Calculations on InGaSSe2 in Cc with r2SCAN+D3(BJ) yield a static dielectric constant of 10.9.
With PET-OMat-S (machine-learned potential), we obtain for ordered Sn0.4Si0.4Ge0.2 in R3m (-0.8% uniaxial strain along [0001]) a softest optical mode frequency at q = 0 (negative if unstable) of 35.56 cm^-1.
With HSE12s, we obtain for Sc2Ni2Si in Immm (-2.25% biaxial strain in the (001) plane) a calculated band-gap energy of 0.00 eV.
Calculations on ScTi2Si2 in P4/mbm with HSE12s yield an average volume per atom of 16.1 Å³/atom.
Calculations on GeSe2 in I-42d with DFT (PBEsol) yield a static dielectric constant of 11.9.
With TM, we obtain for RuPt2Zn in I-4m2 an average volume per atom of 14.2 Å³/atom.
Calculations on ordered CdS0.2Se0.8 in R3m with r2SCAN meta-GGA (remark: without LO-TO splitting) yield an ω_max(Γ) of 276 cm^-1.
With HSE06 hybrid DFT, we obtain for RbBe4As3 in P4/mmm (on the lattice of KBe4As3) a calculated band-gap energy of 1.09 eV.